ordered Ba2AsBr0.5I0.5 (R-3m) | SevenNet-0 (machine-learned potential) | K0 24 GPa
AgCuMgSe4Si (I-4) | HISS | mh* (harmonic average over directions) 0.457 m_e | GH 21.64 GPa | aggregate Young's modulus Y (VRH) 57.88 GPa | highest zone-center phonon frequency of the computed cell 434.0 1/cm | mixing enthalpy with respect to I-42m MgCu2SiSe4 and I-42m MgAg2SiSe4 4.748 meV/atom | Voigt-Reuss-Hill Poisson ratio ν_VRH 0.337
Cu2S2SnTe2Zn (Fmm2) | MACE-MPA-0 (machine-learned potential) | average volume per atom 24.8 A^3/atom
δ-Al3Pd2, (11-20) biaxial strain, ε = +1% | MVS | density of states within about 0.2 eV of the Fermi energy 0.221 states/eV per atom
AuI2In (C2/m), -1% strain applied along the [100] axis | r2SCAN | computed electronic band gap 0.60 eV
Li2TaNbO6 (Amm2) | PET-OMat-S (machine-learned potential) | average volume per atom 14.4 A^3/atom
BiSbSe2Te (Cm) | vdW-DF3-opt2 (remark: doubtful) | electron effective mass m* 0.15 m_e
wolframite-type MgMoO4 (P2/c) | PBEsol | K0 137 GPa